DFT results

inverse spinel Fe₂NiO₄ in Imma, no. 74 was studied in r2SCAN+U, where its density equals 5.17 g/cm3 and its energy relative to the most stable decomposition products equals 121 meV per atom. Measurements on Fe2NiO4 (inverse spinel, Fd-3m) find a density of 5.33 g/cm³ (powder).
orthorhombic perovskite HgKF₃ was studied in r2SCAN+rVV10, where its density equals 5.85 g/cm3 and its cohesive energy Ec equals 3.07 eV/atom.